{"formula": "zinc-blende GaAs", "sg": "F-43m", "case": "interstitial As, charge 0, spin 1/2, about Cs symmetry, nucleus: As with 4 Ga at 2.43 to 2.48 Å, 4.63 Å from the atom with the most spin, mean of 2 alike", "xc": "DD-PBE0 on HSE06 geometries", "remark": "the sign means little, as η is near 1", "quadrupole coupling eQVzz/h of ⁷⁵As [MHz]": 7.50}